Sn3GeSi2N8 (Pm), +2% biaxial strain in the (001) plane by PET-MAD-S 1.6 (machine-learned potential) => strain energy per atom 8.340 meV/atom, mean biaxial stress (tension positive) 4.843 GPa
HfTi3C3N (R3m, #160), -1.5% (0001) biaxial strain, out-of-plane dimension fixed by GFN1-xTB (tight binding) => strain energy per atom 7.576 meV/atom, mean biaxial stress (tension positive) -9.164 GPa
Sr3ZrTi2O9 (P4/mmm, #123), +2% (110) biaxial strain, out-of-plane dimension fixed by rigid-ion Morse (force field) => strain energy per atom 12.55 meV/atom, mean biaxial stress (tension positive) 7.394 GPa
HgZnTe2 (R3m), +4.5% shear strain between [1-100] and [0001] by Stillinger-Weber (force field) => strain energy per atom 2.804 meV/atom, τ 0.653 GPa
ordered Sc0.8Al0.2N (C2/m, #12), +2% (010) biaxial strain, out-of-plane dimension fixed by GGA-PBE => strain energy per atom 12.87 meV/atom, mean biaxial stress (tension positive) 9.254 GPa
Se5Te (C2), -1.5% biaxial strain in the (010) plane by SevenNet-l3i5+D3(BJ) (machine-learned potential) => strain energy per atom 1.746 meV/atom, mean biaxial stress (tension positive) -0.709 GPa
zinc-blende CdS, +3% biaxial strain parallel to (001) by r2SCAN+D4 => strain energy per atom 5.789 meV/atom, mean biaxial stress (tension positive) 1.198 GPa
NaNO2 (Imm2, #44), -2.4% biaxial strain parallel to (100) by LDA => strain energy per atom 3.778 meV/atom, mean biaxial stress (tension positive) -2.026 GPa
YLuSi2O7 (C2), +0.75% uniaxial strain along [010] by MACE-MPA-0 (machine-learned potential) => strain energy per atom 0.272 meV/atom, applied uniaxial stress (σ > 0 for tension) 0.894 GPa
rhombohedral BaTiO3 (R3m), -1.6% uniaxial strain along [0001] by GGA-PBEsol => strain energy per atom 2.736 meV/atom, applied uniaxial stress (σ > 0 for tension) -4.077 GPa
H2PbAlO2F3 (P-1, #2), -2.4% biaxial strain parallel to (001) by GGA-PBE => strain energy per atom 4.335 meV/atom, mean biaxial stress (tension positive) -2.565 GPa
LaCrGe3 (P63/mmc), +1.5% biaxial strain in the (10-10) plane by PET-OMat-S (machine-learned potential) => strain energy per atom 4.295 meV/atom, mean biaxial stress (tension positive) 2.300 GPa
CdInGaSe4 (I-4, #82), -3% biaxial strain parallel to (110) by PET-OMat-S (machine-learned potential) => strain energy per atom 10.75 meV/atom, mean biaxial stress (tension positive) -2.153 GPa
orthorhombic CaTiO3, [001] axis strained uniaxially by +0.5% by PET-MAD-S 1.6 (machine-learned potential) => strain energy per atom 0.231 meV/atom, applied uniaxial stress (σ > 0 for tension) 1.276 GPa
BaSr2Nb3O9 (P4/mmm, #123), +2.4% biaxial strain parallel to (110) by GGA-PBEsol (remark: doubtful) => strain energy per atom 13.68 meV/atom
AuAg9In2 (P4/mmm, #123), -2.4% biaxial strain parallel to (100) by MACE-MPA-0 (machine-learned potential) => strain energy per atom 4.859 meV/atom, mean biaxial stress (tension positive) -1.898 GPa